Calculated properties

PBEsol gives SrSnNb2O8 [C2/m] a formation energy from the elements of -2.5 eV/atom.

HSE06 gives CaMgAu$_{2}$ intermetallic [P4/mmm, #123] (+1.2% shear strain between [100] and [001]) a lowest ω$_{opt}$(Γ) (< 0 if imaginary) of 58.27 1/cm.